DFT results

Within scalar-relativistic LDA, an isolated neutral Mn–Pb atom pair (lowest unrestricted SCF solution located) (remark: unlike r2SCAN's) is found to have a net unpaired electron count at an internuclear distance of 1.1 Å of 3.
Within scalar-relativistic CCSD(T), an isolated neutral H–Ti atom pair (lowest unrestricted SCF solution located) (remark: unlike r2SCAN's) is found to have a net unpaired electron count at an internuclear distance of 0.45 Å of 1, a net unpaired electron count at an internuclear distance of 0.5 Å of 1, a net unpaired electron count at an internuclear distance of 0.6 Å of 1, a net unpaired electron count at an internuclear distance of 0.9 Å of 1, a net unpaired electron count at an internuclear distance of 1 Å of 1 and a net unpaired electron count at an internuclear distance of 1.1 Å of 1.